InBNP [P3m1] (under biaxial strain of -2.4% in the (0001) plane) was studied in DFT (PBEsol), where its lattice strain Δd/d$_{0}$ of the (0001) planes equals 0.733 %.
Within rVV10, Ge$_{2}$SbScTe$_{5}$ [P3m1] (under biaxial strain of +1.2% in the (0001) plane) is found to have a lattice strain Δd/d$_{0}$ of the (0001) planes of -0.931 %.
Within DFT (PBE), MoP [P$\bar{6}$m2] (under biaxial strain of -1.5% in the (0001) plane) is found to have a lattice strain Δd/d$_{0}$ of the (0001) planes of 0.937 %.
ordered W$_{0.75}$Mo$_{0.25}$S$_{2}$ [P$\bar{6}$m2] (under biaxial strain of +1.5% in the (0001) plane) was studied in PBE+D3(BJ), where its lattice strain Δd/d$_{0}$ of the (0001) planes equals -0.487 %.
Ni4AuCuSn2 [R-3m] (+4.5% biaxial strain in the (0001) plane) was studied in DFT (PBEsol), where its lattice strain Δd/d$_{0}$ of the (0001) planes equals -2.802 %.
ordered In$_{0.5}$Ga$_{0.5}$P [P3m1] (under biaxial strain of -2.4% in the (0001) plane) was studied in DFT (PBEsol), where its lattice strain Δd/d$_{0}$ of the (0001) planes equals 1.160 %.
Na3As-type Na$_{3}$Sb (under biaxial strain of -0.8% in the (0001) plane) was studied in DFT (PBEsol), where its lattice strain Δd/d$_{0}$ of the (0001) planes equals 0.153 %.
Within DFT (PBEsol), Ti$_{6}$AlSiC$_{4}$ [P$\bar{6}$m2] (under biaxial strain of +2% in the (0001) plane) is found to have a lattice strain Δd/d$_{0}$ of the (0001) planes of -1.042 %.
LaYAl2O6 [R32] (-2% biaxial strain in the (0001) plane) was studied in DFT (PBE), where its lattice strain Δd/d$_{0}$ of the (0001) planes equals 0.999 %.
Within r2SCAN+D3(BJ), HfSSe [P3m1] (under biaxial strain of +3% in the (0001) plane) is found to have a lattice strain Δd/d$_{0}$ of the (0001) planes of -1.409 %.
VAl$_{3}$O$_{6}$ [R3] (under biaxial strain of -1% in the (0001) plane) was studied in DFT (PBE), where its lattice strain Δd/d$_{0}$ of the (0001) planes equals 0.641 %.
δ-WC (under biaxial strain of -2% in the (0001) plane) was studied in DFT (PBE), where its lattice strain Δd/d$_{0}$ of the (0001) planes equals 0.751 %.